Within DFT (PBE), rhombohedral SrGa₂ZrO₆ [R32] (cell parameters taken from SrAl₂ZrO₆) is found to have a computed band gap Eg of 3.55 eV.
Ga2AlB3N6 [R3] was studied in rev-vdW-DF2, where its cell parameter a equals 4.924 Å, its unit cell dimension c equals 19.57 Å, its ρ_calc equals 3.430 g/cm³, its mean nearest-neighbour distance equals 1.563 Å, its shortest bond length from Ga to its first coordination sphere equals 1.781 Å and its longest Ga bond length in the first coordination shell equals 1.781 Å.
tetragonal potassium tetrafluoropalladate(II) [I4/mmm] was studied in r2SCAN meta-GGA, where its density of electronic states g(E) within roughly 0.2 eV on either side of the Fermi level equals 0.221 states/eV per atom.
BaSrHf2O6 [P4/mmm] (at 4.5 GPa) was studied in r2SCAN meta-GGA (remark: doubtful), where its cell volume per atom equals 13.8 Å3/atom.
Within DFT (PBEsol), MnSe [P63/mmc] (+1% biaxial strain in the (10-10) plane) is found to have a unit cell dimension c of 6.109 Å, a ρ_calc of 6.202 g/cm³, a mean nearest-neighbour distance of 2.606 Å, a shortest bond length from Se to its first coordination sphere of 2.606 Å, a longest Se bond length in the first coordination shell of 2.623 Å and a strain perpendicular to the (101̄0) plane of -0.731 %. As measured, unstrained MnSe (Fm-3m) has a density of 5.45 g/cm³. As measured, unstrained MnSe (NiAs type, P63/mmc) has a = 3.87, c = 6.3 Å (powder, 4.2 K, neutron diffraction).
monoclinic MgZn₅O₆ [Cm] (biaxially strained by -3.6% in the (001) plane, cell otherwise fixed) was studied in rigid-ion Morse (force field), where its total energy per atom referenced to zero strain equals 35.63 meV atom⁻¹ and its mean biaxial stress (tension positive) equals -14.78 GPa.
Within rSCAN, tetragonal Fe₆CoPdNi₂ [P4mm] is found to have a density of electronic states g(E) within roughly 0.2 eV on either side of the Fermi level of 0.654 states/eV per atom, a spin polarisation of the electronic states near the Fermi level of -63.64 % and a highest spin moment of any atom of 3.057 Bohr magnetons.
Within DFT-LDA, monoclinic potassium hexachlorotitanate [P2₁/c] (cell parameters taken from K₂SnCl₆) (remark: doubtful) is found to have a CBM effective mass of 4.02 m₀.